Within GGA-PBEsol, wurtzite-type GaN with zinc substituted on 12.5% and silicon on 12.5% of the cation sites (fully relaxed, single Ga36Zn6Si6N48 SQS) (remark: not checked against measurements) is found to have an electromechanical coupling kt² of 1.3 %. The band of the O-H stretch of hydrogen-bonded OH bonded to Si (2 modes per cell) at the reacting site before the step Hf-O-H* + HfCl4 → Hf-O-HfCl3* + HCl (earlier: HfCl4 binds at O-H and loses Cl as HCl, then H2O replaces the grafted group's Cl with OH, releasing HCl (three times)) on α-cristobalite SiO2(101) with a single-silanol density of 4.9 nm⁻² (A_cell = 1.6 nm²) was studied in GGA-PBEsol (remark: such values missed their lab check in r2SCAN+rVV10), where its harmonic wavenumber (intensity-weighted mean) equals 3069 cm-1. Within r²SCAN+rVV10, a freestanding HfO2 membrane with (100) faces and 4 cation layers, derived from the centrosymmetric Pbcn polymorph (hkl relative to a 4.9 Å × 5.7 Å × 5.2 Å cell, unpassivated) (remark: the same calculation in HSE06 missed its lab check; the k-mesh can miss a band edge) is found to have an ionisation energy (from the bulk band edge, mean of both faces) of 8.16 eV. Si(CH3)3(OH)* → Si(CH3)3* + OH* on Ru(0001) was studied in optB88-vdW//rev-vdW-DF2 (remark: the same calculation in rev-vdW-DF2 missed its lab check), where its activation barrier from the adsorbed reactant equals 1.14 eV and its energy of the transition state relative to the gas-phase reactant equals 0.16 eV. An O atom (bonded to 1 In and 2 Ga; 3.12 Å from the defect) at an O vacancy holding one H (charge -1; as H on metal; the missing O was bonded to 3 In and 1 Ga; nearest metals In at 2.0 Å, Ga at 2.1 Å, In at 2.2 Å, In at 2.4 Å and Ga at 3.2 Å) in amorphous In-Ga mixed oxide with a molar In-to-Ga ratio of 1:1 was studied in r²SCAN (remark: not checked against measurements; a learned potential made the glass; it may ionize in a larger cell; metals trap two of the electrons, and in HSE06 such forms are almost never as stable as charge +1; without the cell's charged background, about 0.2 eV higher per unit of positive charge; with the core hole its sign may differ), where its initial-state O 1s binding-energy shift (relative to its element's mean in the defect-free film) equals -0.19 eV and its initial-state O 1s binding-energy shift (relative to the same atom without the defect) equals -0.20 eV. A W-for-Ni substitution in CaF2-type NiSi2 was studied in GGA-PBEsol (remark: not checked against measurements), where its relaxation volume equals 7.9 Å³, its slope of the formation energy with tensile biaxial strain in the (001) plane equals -45 meV/% and its slope of the formation energy with tensile strain under uniaxial stress along [100] equals -13 meV/%. A Zn atom (bonded to 4 O; 3.85 Å from the defect) at an O vacancy (charge 0; the missing O was bonded to 2 In and 2 Ga; nearest metals In at 2.1 Å, In at 2.1 Å, Ga at 2.1 Å, Ga at 2.4 Å and In at 3.5 Å) in amorphous multicomponent oxide with In, Ga and Zn cations in a mole ratio of 3:2:1 was studied in r²SCAN (remark: such values missed their lab check; a learned potential made the glass), where its quadrupole coupling C_Q of ⁶⁷Zn equals 20.4 MHz and its field-gradient asymmetry η equals 0.59. Within HSE06 ΔSCF on r²SCAN+rVV10 geometries, a surface Al atom (bonded to 3 O, and to S of the adsorbate; 0.3 Å above the adsorbate-free surface's top heavy atom) beside intact adsorbed H2S on clean α-Al2O3(0001) (θ = 0.73 nm⁻²) (remark: its lab check passed, but had no case like this; its calibration, in a metal, may not carry over; at best metastable, as a reacted form is lower) is found to have a core-level Al 2p3/2 binding energy (from the vacuum level of the adsorbate-free surface, calibrated to one measured line) of 78.55 eV. Within r²SCAN+rVV10//rev-vdW-DF2, the CH3C(CH2)(CH3)NH2 adsorbate on Mo(110) (remark: the same calculation in rev-vdW-DF2 missed its lab check) is found to have a formation energy (against CH4(g), NH3(g) and H2(g)) of 1.61 eV. Within rev-vdW-DF2 on r²SCAN+rVV10 geometries, the reaction Si-H + H2O → Si-OH + H2 of one molecule with one Si-H bond in non-crystalline SiCN hydrogenated to 21 at.% H (cell formula Si46N32C26H28) (local environment of one typical 1.49 Å bond: 1 H, 1 N and 2 C around the attacked Si, 1 Si on the leaving H) (remark: barely checked against measurements; the glass is a bond-switching model; other bonds change too; this glass's gap and easiest reactions may be those of defects; probably about 0.2 eV too low, to judge by coupled cluster on molecules) is found to have an activation barrier (from the molecule's lowest state beside the bond) of 1.63 eV. Within r²SCAN, a N vacancy defect in AlN (charge -1, atom: N with 4 Al at 1.84 to 1.90 Å, 3.3 Å from the defect) (remark: the ground state's spin is unsure; leaves out electrons in basins with no nucleus) is found to have a Bader charge of N (ground state) of -2.43 e and a change in the Bader charge of N (from the perfect crystal) of -0.03 e. Within r²SCAN+rVV10, hydroxylated monoclinic ZrO2(-111), with 4.5 bridging OH per nm², after replacing 0.8 OH per nm² by Br (1.33 nm² cell) is found to have a mean Bader charge before the modification (surface Zr bonded to 1 Br of the added atoms) of 2.67 e, a mean Bader charge after the modification (surface Zr bonded to 1 Br of the added atoms) of 2.62 e, a mean length of the intact back bonds to O before the modification (surface Zr bonded to 1 Br of the added atoms) of 2.177 Å and a mean length of the intact back bonds to O after the modification (surface Zr bonded to 1 Br of the added atoms) of 2.161 Å. gaseous CuCl(vtms) (name: chloro(vinyltrimethylsilane)copper) was studied in B2GP-PLYP-D3(BJ)//ωB97X-D3(BJ) (remark: not checked against measurements; the double hybrid and the other functionals disagree), where its adiabatic ionization energy (the cation is rearranged) equals 9.61 eV. Within ωB97M-V//ωB97X-D3(BJ), the gas-phase dissociation AlHPh⁻ → AlH + Ph⁻ (remark: not checked against measurements) is found to have a dissociation energy at 0 K of 2.43 eV. a free-standing (101) film of 4 cation layers cut from anatase (I41/amd) TiO2 (bare) was studied in HSE06 on r²SCAN+rVV10 geometries (remark: not checked against measurements; the k-mesh can miss a band edge), where its ionisation energy (mean of both faces) equals 8.47 eV, its electron affinity (mean of both faces) equals 4.59 eV and its calculated band gap (counting any surface states) equals 3.9 eV. Within r²SCAN+rVV10 on r²SCAN geometries, an added Mo atom in a-La2O3 (+4 charge state, Fermi level at the middle of the gap, averaged over supercells using the most stable site in each) (remark: not checked against measurements; a learned potential made the glass; the glass settled further in some cells) is found to have a solution energy (against bulk Mo) of -0.31 eV and a solution energy (against a free Mo atom) of -6.30 eV. a Mo vacancy near the interface of h-BN on monolayer MoS2 (3.1 Å into the monolayer MoS2 from interface 2, at a site bonded to 6 S) was studied in HSE06+D3(BJ) (remark: one site in one model), where its net spin moment (charge state -2) equals 0.00 μB, its shortest distance across the vacancy, S-S (charge state -2) equals 2.03 Å and its largest Hirshfeld spin of one atom, on Mo (charge state -2) equals 0.21 μB. The reaction MoO2Cl2 → MoO2Cl* + Cl* at a full inhibitor layer of 1,2,4-triazole (bound by triazole → C2H2N3* + ½ H2; 5.6 per nm²) on bare (100) face of TiN (cell footprint 1.78 nm², gas pressure set to 10 Pa) was studied in transition-state theory on optB88-vdW//r²SCAN+rVV10 (remark: not checked against measurements; the product can fall back, so it assumes a further step that takes 1 s; with estimated vibrations), where its log10 of the net rate per site in s⁻¹, ignoring competing reactions (250 °C) equals -11.8, its log10 of the net rate per site in s⁻¹, ignoring competing reactions (400 °C) equals -11.8 and its log10 of the net rate per site in s⁻¹, ignoring competing reactions (550 °C) equals -12.2. the reaction Ti(N(CH3)2)2(C2H5)Cl* → Ti(N(CH3)2)2Cl* + C2H5* on Al-terminated γ-TiAl(110) was studied in optB88-vdW//rev-vdW-DF2 (remark: the same calculation in rev-vdW-DF2 missed its lab check), where its activation barrier from the adsorbed reactant equals 0.62 eV. Within B2GP-PLYP-D3(BJ)//ωB97X-D3(BJ), gaseous Mo(CO)(N2)⁻ (quartet, anion of: carbonyl(dinitrogen)molybdenum) (remark: the doublet is spin-contaminated, so the true gap may differ much; a ground state's spin is unsure) is found to have an electronic energy of the doublet relative to the quartet of -0.51 eV. Within HSE, an Y-for-Ga substitution in alpha-Ga2O3 (R-3c, rhombohedral) (zero net charge) is found to have an on-site force constant of Y (softest direction) of 16.1 eV/Å², an on-site force constant of Y (intermediate direction) of 24.6 eV/Å² and an on-site force constant of Y (stiffest direction) of 24.6 eV/Å². RhO(EtCp) adsorbed on Rh(111) was studied in rev-vdW-DF2, where its shortest bond from adsorbate Rh to surface Rh equals 2.55 Å, its shortest bond from adsorbate O to surface Rh equals 2.00 Å, its longest C-C bond length within the adsorbate equals 1.53 Å, its longest Rh-C bond length within the adsorbate equals 2.25 Å and its Rh-O bond length within the adsorbate equals 2.02 Å. gaseous H2CS (name: thioformaldehyde) was studied in ωB97M-V//ωB97X-D3(BJ), where its C 2p share of the extra electron's orbital in the relaxed anion equals 53 %, its S 3p share of the extra electron's orbital in the relaxed anion equals 43 %, its share of the extra electron's orbital in the relaxed anion that lies outside the free atoms' occupied shells equals 4 % and its root-mean-square radius of the extra electron's orbital in the relaxed anion equals 1.8 Å. Within HSE06 on r²SCAN geometries, a Zn atom (bonded to 4 O at 1.97 to 2.07 Å) in non-crystalline InGaZnO4 formed by cooling at 3 kelvin per picosecond (defect-free, melt-quenched sample 8) (remark: such values missed their lab check; a learned potential made the glass) is found to have a quadrupole coupling C_Q of ⁶⁷Zn of 25.0 MHz. A Mo-for-In substitution in bixbyite In2O3 (Ia-3, cubic) (In site with O coordination number 6 and average bond distance 2.19 Å, supercell moment 1 μB for charge +2, 2 μB for charge +1, metastable atomic arrangement for charge +2) was studied in DD-r²SCAN (remark: such values missed their lab check), where its relaxation energy (charge +2, from the geometry of charge +1) equals 0.94 eV, its Huang Rhys factor (charge +2, from the geometry of charge +1) equals 16, its effective phonon energy (charge +2, along the +2/+1 configuration coordinate) equals 56 meV, its relaxation energy (charge +1, from the geometry of charge +2) equals 0.94 eV, its Huang Rhys factor (charge +1, from the geometry of charge +2) equals 17 and its effective phonon energy (charge +1, along the +2/+1 configuration coordinate) equals 54 meV. Cp adsorbed on Si-terminated TiSi(210) (axes b < c < a) was studied in rev-vdW-DF2 (remark: this method missed its lab check), where its formation energy (against CH4(g) and H2(g)) equals 4.59 eV. Within ωB97M-V//ωB97X-D3(BJ), the gas-phase dissociation Me2S → CH3SCH2 + H (parent molecule: dimethyl sulfide) (remark: not checked against measurements) is found to have a bond dissociation energy at 0 K of 3.95 eV. a two-atom system of uncharged Sn and Cs in free space (most stable electronic state found, E = 0 for the dissociated atoms) was studied in scalar-relativistic PBE0 (remark: not checked against measurements), where its interaction energy (0.8 Å apart) equals 775.9 eV, its interaction energy (0.9 Å apart) equals 494.5 eV, its interaction energy (1 Å apart) equals 317.8 eV, its interaction energy (1.1 Å apart) equals 208.9 eV, its interaction energy (1.2 Å apart) equals 141.2 eV and its interaction energy (1.3 Å apart) equals 97.71 eV. The band of the twist of CH2 bonded to C and Si (mixed with the rock of CH3 bonded to C; the lower in wavenumber of 2 such; one mode per cell) at the reacting site after the step N-H* + Si(nPr)Cl3 → N-Si(nPr)Cl2* + HCl on β-Si3N4(0001) with 6.0 NH2 and 6.0 NH per nm² (1.5 nm² cell) was studied in GGA-PBEsol (remark: not checked against measurements; the product may have lower forms; rough, from few k-points), where its infrared intensity (per cell, summed over both in-plane directions) equals 34 km/mol. Within ωB97M(2)//PBE0-D3(BJ), the gas-phase reaction SiMe3(vinyl) → SiHMe3 + C2H2 (remark: not checked against measurements) is found to have an activation enthalpy at 298 K (one step) of 372.0 kJ/mol. Within rev-vdW-DF2, an ordered monolayer of the thiol C18H38S (R-SH → RS* + H*, R = octadecyl, H* on a surface anion) on bare rutile SnO2(110) (4.66 molecules per nm², 2 per cell) (remark: not checked against measurements; sensitive to the slab's thickness; the slab's gap closes, so charge may pass between its sides) is found to have a reaction energy per molecule (from the uncoated surface and the gas, negative if favourable) of -2.68 eV and a reaction energy per area (from the uncoated surface and the gas, negative if favourable) of -12.5 eV/nm². Within r²SCAN on r²SCAN+rVV10 geometries, the reaction Si-N + H2 → Si-H + H-N of one molecule with one Si-N bond in amorphous SiBCN containing 8 atomic percent hydrogen (modeled as Si28B24N54C8H10) (for one 1.75 Å bond chosen as representative, with 4 N around the Si under attack and 1 B plus 2 Si around the leaving N, at 109° and 129° to the bond) (remark: not checked against measurements; the glass is a bond-switching model; this glass's gap and easiest reactions may be those of defects) is found to have an energy of the molecule beside the bond before it reacts (relative to the free gas and the empty glass) of 0.44 eV.